According to r²SCAN+U, Mg₂FeTeO₆ (#1) (T = 300 K) has a median heat-carrier MFP of 39 nm, a thermal-conductivity-weighted median phonon group velocity of 3.6 km s⁻¹ and a median τ_ph (heat carriers) of 9.3 ps.
At the r2SCAN meta-GGA level, Hf₃N₄ (#227) (T = 600 K) shows a median heat-carrier MFP of 34 nm, a thermal-conductivity-weighted median phonon group velocity of 3.0 km s⁻¹ and a median τ_ph (heat carriers) of 12 ps.